DFT results

Q: What does DFT-PBEsol give for Co4CuRhAl2 (Cmmm)?
A: The near-Fermi-level density of states (DOS, window half-width ≈ 0.2 eV) is 1.239 states/eV per atom, the spin polarization around the Fermi energy is -39.14 %, the largest single-site spin moment (m_max) is 0.488 μ_B, the magneto-crystalline anisotropy energy per atom (positive values indicate an easy axis) is -0.055 meV per atom, the magnetocrystalline anisotropy energy per unit volume (positive values favor an easy axis) is -0.769 MJ/m³ and the orbital contribution to the magnetic moment of the most magnetic element is 0.034 μ_B.

Q: What does rVV10 give for V2Pt2Se5Te3 (P3m1)?
A: The magnetization M is 0.21 μB/atom.

Task: estimate the SevenNet-l3i5 (machine-learned potential) result for Na2BeGeP2 (P3m1).
Answer: mean atomic volume 19.6 Å^3/atom

Task: estimate the rVV10 result for LiH4PCO3 (P2_1/c) (+2.4% [010] uniaxial strain).
Answer: electron effective mass 0.60 m0

Task: estimate the DFT (LDA) result for lithium bromide (Pm-3m).
Answer: calculated bandgap energy 3.07 eV
In experiments on LiBr (NaCl structure, Fm-3m), the band gap is 7.6 eV.

Q: What does DFT-PBEsol give for Sr3NiN2O (P4/mmm) (+1.5% biaxial strain in the (001) plane)?
A: The mean atomic volume is 17.9 Å^3/atom.

Q: What does DFT-PBEsol give for Sn3SiO8 (I-42m)?
A: The ΔE_f is -1.86 eV atom⁻¹.

Q: What does SevenNet-0 (machine-learned potential) give for NbRu2Fe (P4/mmm)?
A: The bulk modulus B_0 is 192 GPa.

Q: What does DFT-PBEsol give for Ce2O2S (P-3m1) (+1% equibiaxial strain in (0001))?
A: The out-of-plane strain normal to (0001) is -0.763 %.

Q: What does PBEsol+DMFT give for Mn3Cu5 (P2/m) (on the lattice of Mn3Pd5)?
A: The highest long-lived on-site d-electron moment in the paramagnetic (PM) phase is 3.746 μ_B and the largest instantaneous d-electron local moment is 3.842 μ_B.

Task: estimate the DFT-HSE06 result for MnFe3PtCo (Pmm2) (remark: doubtful: it includes the strain energy of another functional's geometry).
Answer: ΔE_f 0.04 eV atom⁻¹

Q: What does DFT-r2SCAN give for Au6Zn (R-3) (P = 5 GPa)?
A: The mean atomic volume is 16.7 Å^3/atom.

Q: What does HSE06+D3(BJ) give for ZrTaSn2Te8 (P2/m)?
A: The calculated bandgap energy is 0.00 eV.

Task: estimate the r2SCAN+D3(BJ) result for In2Al2STe3 (P3m1) (+2% biaxial strain in the (0001) plane).
Answer: electron effective mass 0.18 m0

Task: estimate the DFT-HSE06 result for Na5InF8 (R-3m) (relaxed from R-3m).
Answer: calculated E_g (direct) 6.706 eV and median optical transition energy E_med 15.99 eV

Q: What does MACE-MPA-0 (machine-learned potential) give for CdHg3STe3 (Amm2) (+1% equibiaxial strain in (001))?
A: The strain energy is 0.761 meV per atom and the average in-plane normal stress (+ tensile, − compressive) is 0.356 GPa.